{"formula": "LaMg₄Cu", "sg": "P6̄2m, No. 189", "xc": "r2SCAN meta-GGA", "interband part of Im ε(ω) at a photon energy of 0.5 eV": 77, "interband part of Im ε(ω) at a photon energy of 0.75 eV": 57, "interband part of Im ε(ω) at a photon energy of 1 eV": 38, "interband part of Im ε(ω) at a photon energy of 1.25 eV": 31, "interband part of Im ε(ω) at a photon energy of 1.5 eV": 27, "interband part of Im ε(ω) at a photon energy of 2 eV": 16}